DFT results

Task: estimate the r2SCAN result for Zn4P6N12Se (space group I-43m) (600 K).
Answer: wavenumber below which modes carry 50% of the heat in a polycrystal with 100 nm grains 88 cm⁻¹ and wavenumber below which modes carry 90% of the heat in a polycrystal with 100 nm grains 484 cm⁻¹

Task: estimate the r2SCAN+rVV10 result for a LaScO3(001) (Pnma)/Y3Al5O12(110) (Ia-3d) junction.
Answer: work of interfacial separation 2.14 J/m² and interfacial dipole shift -0.60 eV

Task: estimate the DD-RSH-CAM result for hydrogen replacing oxygen (HO) in rutile TiO2 (remark: further charges may be stable; this method failed its lab check on such levels).
Answer: (+1/0) charge transition level below the CBM 0.75 eV
Experimentally, TiO2 (phase not stated) has a defect level below the conduction band of 20 meV (for H, shallow donor).

Q: What does r2SCAN + SOC give for CoNi3As2 (space group Ibam)?
A: The MCA constant is 0.071 MJ/m³ and the magneto-crystalline anisotropy energy E_MCA is 0.033 meV per magnetic atom.

Task: estimate the r2SCAN+U+rVV10 result for FeO3 (space group C2/m).
Answer: magnetic moment per atom 0.00 Bohr magnetons per atom

Task: estimate the r2SCAN+U result for Na3Ni(CO3)(PO4) (space group P2_1/m) (300 K).
Answer: k_L (no isotope scattering) 2.3 W/(m·K), thermal diffusivity due to phonons 0.88 mm²/s and heat-capacity-weighted mean anharmonic linewidth relative to frequency (%) 3.5

Q: What does HSE06 + SOC give for hole carriers in La3Si3Cl2 (space group C2/m)?
A: The thermopower S with 1e+18 carriers/cm³ at 900 K is -19 μV K⁻¹, the thermopower S with 1e+19 carriers/cm³ at 900 K is -19 μV K⁻¹ and the thermopower S with 1e+21 carriers/cm³ at 900 K is -28 μV K⁻¹.

Q: What does r2SCAN + SOC give for NiPt6Cu (space group C2/m)?
A: The MCA constant is 1.06 MJ/m³, the magneto-crystalline anisotropy energy E_MCA is 0.76 meV per magnetic atom, the anisotropy field is 10 T, the magnetic hardness parameter κ is 4.32 and the upper bound on (BH)_max is 14 kJ/m³.

Q: What does r2SCAN + SOC give for Co2SbTe (space group P-6m2)?
A: The MCA constant is 0.40 MJ/m³, the magneto-crystalline anisotropy energy E_MCA is 0.090 meV per magnetic atom, the anisotropy field is 2.3 T, the magnetic hardness parameter κ is 1.64 and the upper bound on (BH)_max is 37 kJ/m³.

Task: estimate the r2SCAN + SOC result for Y2CoGe (space group Amm2).
Answer: μ_orb of Ge (spins ∥ a) 0.005 μB

Q: What does r2SCAN give for Co3InN (space group Pm-3m)?
A: The one-dimensional rms displacement of Co atoms at 298 K is 0.067 Å, the one-dimensional rms displacement of In atoms at 298 K is 0.063 Å and the one-dimensional rms displacement of N atoms at 298 K is 0.063 Å.

Q: What does r2SCAN give for the 193Ir Mössbauer parameters of La8Co3Ir2 (space group C2/m)?
A: The quadrupole splitting (QS) at the Ir site is 1.56 mm/s, the V_zz(Ir) is 9.21 ×10²¹ V/m² and the asymmetry parameter of the electric field gradient at Ir is 0.79.

Q: What does r2SCAN+rVV10 with HSE06 band edges give for the GeBi2Te4/Cu2WS4 vdW heterojunction?
A: The CBO (GeBi2Te4 relative to Cu2WS4) is -0.945 eV.

Task: estimate the HSE06 result for Ba4Sc3UO12 (space group Im-3m).
Answer: largest unsigned sphere-projected magnetic moment among oxygen sites 0.25 μB

Q: What does r2SCAN give for the 193Ir Mössbauer parameters of Co2RhIr3 (space group R-3m)?
A: The quadrupole splitting (QS) at the Ir site is -0.32 mm/s, the V_zz(Ir) is -1.99 ×10²¹ V/m² and the asymmetry parameter of the electric field gradient at Ir is 0.53.

Task: estimate the r2SCAN + SOC result for LaMgMnSi2 (space group I-4m2).
Answer: manganese orbital moment m_orb for S ∥ c 0.012 μB, μ_orb of La (spins ∥ a) -0.012 μB and μ_orb of Mn (spins ∥ a) 0.012 μB

Task: estimate the r2SCAN result for V2RuIr (space group Amm2).
Answer: asymmetry parameter of the electric field gradient at Ru 0.63, V_zz(Ir) -4.09 ×10²¹ V/m² and asymmetry parameter of the electric field gradient at Ir 0.96

Q: What does r2SCAN + SOC give for Fe2Rh3 (space group C2/m)?
A: The orbital magnetic moment of iron with spins along [1 0 0.71] is 0.063 μB and the m_orb(Fe) for M ∥ b is 0.062 μB.

Task: estimate the r2SCAN result for YHfSi (space group P4/nmm).
Answer: Curie–Weiss temperature 10 K

Task: estimate the r2SCAN + SOC result for hole carriers in KNbS2 (space group P6_3/mmc) (remark: The undoped crystal's own electrons and holes change the coefficient by 10 μV/K or more up to 10¹⁸ per cm³ at 900 K, and the second set's often at heavier doping and lower temperature too. Those values hang on the gap, and on giving electrons and holes the same relaxation time. r2SCAN usually makes a gap too narrow. HSE06 gives these bands a gap of 1.29 eV).
Answer: thermopower S with 1e+21 carriers/cm³ at 600 K 79 μV K⁻¹

Task: estimate the r2SCAN+U shifted to the HSE06 gap result for Cu2FeF6 (space group P2_1/c).
Answer: direct absorption coefficient at 589 nm 0.00 per μm

Q: What does r2SCAN + SOC give for LiGdTe2 (space group R-3m)?
A: The orbital magnetic moment of gadolinium with spins along [0.36 0.72 1] is 0.022 μB.

Q: What does r2SCAN+rVV10 give for CuTaNbS4 (space group P3m1)?
A: The elastic anisotropy index Aᵁ is 4.2.

Q: What does r2SCAN give for BaP2O6 (space group P21/c) (at 600 K)?
A: The κ_lat is 0.97 W/(m·K), the k_L (no isotope scattering) is 0.98 W/(m·K), the κ_lat (grain size 100 nm) is 0.94 W/(m·K), the thermal diffusivity due to phonons is 0.39 mm²/s and the heat-capacity-weighted mean anharmonic linewidth relative to frequency (%) is 4.3.

Task: estimate the r2SCAN result for the 197Au Mössbauer parameters of CaAuZnAl2 (space group I4mm).
Answer: quadrupole splitting (QS) at the Au site -0.80 mm/s, V_zz(Au) -7.55 ×10²¹ V/m² and asymmetry parameter of the electric field gradient at Au 0.00

Q: What does r2SCAN + SOC give for Zr2VMn3 (space group P6_3/mmc)?
A: The zirconium orbital moment m_orb for S ∥ c is -0.020 μB, the vanadium orbital moment m_orb for S ∥ c is -0.039 μB, the manganese orbital moment m_orb for S ∥ c is 0.004 μB, the μ_orb of Zr (spins ∥ a) is -0.022 μB and the μ_orb of Mn (spins ∥ a) is 0.005 μB.

Task: estimate the r2SCAN+rVV10 result for a Zr5Te6(11-20) (P-3m1)/SiO2(110) (I-42d) junction.
Answer: interfacial dipole shift -0.94 eV

Q: What does r2SCAN+rVV10 give for BaCaZn (space group Cmcm)?
A: The density of states at the Fermi level is 0.70 per eV per atom and the unrenormalised electronic heat capacity coefficient is 4.95 mJ/(mol K²).

Task: estimate the r2SCAN result for Ba3BiHf2O9 (space group P-3m1).
Answer: magnetic moment per atom 0.00 Bohr magnetons per atom

Q: What does r2SCAN give for Zn2MoO4(TeO3) (space group P2_1)?
A: The rms vibrational amplitude of Te in the a direction at 298 K is 0.091 Å, the rms displacement of Te along the b axis at 298 K is 0.089 Å, the Te c-axis RMS displacement at 298 K is 0.090 Å, the rms vibrational amplitude of O in the a direction at 298 K is 0.120 Å, the rms displacement of O along the b axis at 298 K is 0.124 Å and the O c-axis RMS displacement at 298 K is 0.120 Å.

Task: estimate the r2SCAN + SOC result for FeNi (space group C2/m).
Answer: m_orb(Fe) for M ∥ b 0.046 μB and orbital magnetic moment of iron with spins along [1 0 0.09] 0.046 μB

Q: What does r2SCAN give for Zr2PtAuAl2 (space group P-6m2)?
A: The V_zz(Au) is 20.5 ×10²¹ V/m², the asymmetry parameter of the electric field gradient at Au is 0.00, the unsigned quadrupole coupling constant (QCC) of Au is 271 MHz and the highest-frequency Au NQR line is 135 MHz.